First-principles data

Calculations on osbornite (titanium nitride) with LDA yield a K0 of 326 GPa. Measurements on it find a bulk modulus of 292 GPa. Calculations on HgMnS2 [P3m1, #156] with PBE (remark: not the ground state) yield a K0 of 55 GPa.